{"formula": "Cd4P6ICl", "sg": "C2", "xc": "PBE0@PBE", "calculated band-gap energy [eV]": 2.49}
{"formula": "TiAg3", "sg": "Pm-3m", "case": "(1 1 1) surface plane, 9.4 Å thick layer", "xc": "DFT (LDA)", "remark": "doubtful: it includes the strain energy of another functional's geometry", "surface energy σ [J/m2]": 1.34}
{"formula": "SiAsPO7", "sg": "P21", "xc": "MACE-MPA-0 (machine-learned potential)", "ΔH_f [eV/atom]": -2.01}
{"formula": "NaLiTaNbO6", "sg": "R3", "xc": "HSE06@PBE", "calculated band-gap energy [eV]": 5.15}